Within scalar-relativistic r2SCAN, an isolated system of one neutral magnesium atom and one neutral chromium atom (chromium projectile, magnesium target at rest, energies in the laboratory system, classical scattering by the repulsive branch of the lowest state identified) (remark: not checked against measurements) is found to have a nuclear stopping cross section at 314 eV of 411 eV Å², a nuclear stopping cross section at 942 eV of 672 eV Å², a nuclear stopping cross section at 3139 eV of 1000 eV Å² and a nuclear stopping cross section at 9418 eV of 1370 eV Å². Within scalar-relativistic r2SCAN, an isolated pair of neutral Cd and Ta atoms (lowest electronic state found, classical scattering by the repulsive part of the potential, Ta striking Cd at rest, by laboratory energy) (remark: not checked against measurements) is found to have a nuclear stopping cross section at 261 eV of 653 eV Å², a nuclear stopping cross section at 783 eV of 1270 eV Å², a nuclear stopping cross section at 2610 eV of 2470 eV Å² and a nuclear stopping cross section at 7829 eV of 4190 eV Å².